Computed values

Task: estimate the LDA result for CsRbBr2F2 (space group I4mm, #107).
Answer: computed min. direct gap 2.357 eV

Task: estimate the LDA result for TaRu3Al2 (space group P4/mmm, #123).
Answer: density of electronic states g(E) within roughly 0.4 eV on either side of the Fermi level 0.439 states/eV per atom